DFT results

CoPt₄ (space group I4/mmm) | r²SCAN | site moments (Co) 2.27 μB
Hg₃VO₂F₆ (space group C2/m) | r²SCAN+U+rVV10 | site moments (V) 0.79 μB
RbPtNp2S4 (space group Cmcm) | r²SCAN | site moments (Pt) -0.14 μB | site moments (Np) 3.43 μB
Eu₃UO₆ (space group R3̄) | r²SCAN | site moments (Eu) 6.43 μB